Simulation summary

compound, space group, functional, polycrystalline P-wave velocity [km/s], isotropic aggregate VS [km/s], Debye temperature from elastic constants [K]
TiVTa2O8, "Imm2, orthorhombic", HSE06 hybrid DFT, 6.734, 3.698, 547.8
Ba2MgTeO6, "Fm-3m, cubic", DFT (PBEsol), 5.962, 3.502, 487.7
Fr3CsAt4, Im-3m, HSE06 hybrid DFT, 1.655, 0.946, 82.28
La2CoRh2Ni, "C2/m, monoclinic", DFT (PBEsol), 4.414, 2.005, 262.8
Ca2SbPtN2, Pmmm, DFT (PBEsol), 4.538, 2.349, 300.0
CuSnBi, "F-43m, cubic", GAM, 2.797, 1.294, 146.0
InAl2P2As, "Cm, monoclinic", DFT-LDA, 5.923, 3.266, 385.5
BaSr3Mg4, "Im-3m, cubic", DFT (PBEsol), 3.506, 1.984, 198.6